Calculated properties

| compound | system | method | remark | result |
|---|---|---|---|---|
| V_O near the GeO$_2$/Ge(001) interface | within a-GeO$_2$, 4.8 Å beyond interface 1, first shell of 2 Ge | HSE06 | one site in one model; one charge is only metastable; this method missed its lab check | E(+1/0) − E$_V$, with E$_V$ of Ge -0.41 eV; E$_{CBM}$(Ge) − ε(+1/0) 1.08 eV; trap energy E$_T$ − E$_V$ for the +1/0 transition, with respect to the a-GeO$_2$ valence band 3.00 eV; energy from the +1/0 transition level up to the amorphous GeO$_2$ CBM 2.19 eV; E(0/-1) − E$_V$, with E$_V$ of Ge 1.29 eV; E$_{CBM}$(Ge) − ε(0/-1) -0.63 eV |
| missing oxygen atom with 2 added hydrogen atoms near the Ge(001)/HfO$_2$ interface | interface 1 (upper Ge(001) against HfO$_2$) + 0.4 Å into a-HfO$_2$ | HISS | one site in one model; one charge is only metastable; the passivant doesn't stay bonded at the defect; includes a wider rearrangement of the stack; the same calculation in HSE06 missed its lab check | E(+2/+1) − E$_V$, with E$_V$ of Ge 1.23 eV |
| a Ge vacancy near the interface of SiO2 on Ge(001) | 0.8 Å into the Ge from interface 1, at a site bonded to 2 Ge + 2 O | TASK | one site in one model; the defect moves or rebonds away from this site; includes a wider rearrangement of the stack; the carrier is trapped on other atoms nearby; not converged with the cell's size; the same calculation in HSE06 missed its lab check | E(-1/-3) − E$_V$, with E$_V$ of Ge 0.40 eV |